body-centered tetragonal In(001) surface, d_slab = 13.6 Å by LDA → density of states within about 0.2 eV of the Fermi level 0.430 states/eV per atom
B2 TiFe(110) surface, d_slab = 12.4 Å by EAM (force field) → surface energy 1.79 J/m²
SrS (strontium sulfide), (001)-oriented slab, ca. 9 Å thick, outermost strontium exchanged for barium by r2SCAN → electron affinity 1.37 eV
HfTi₃Si₂Ge₂ [Fmmm, No. 69] by PBE → formation energy -0.46 eV per atom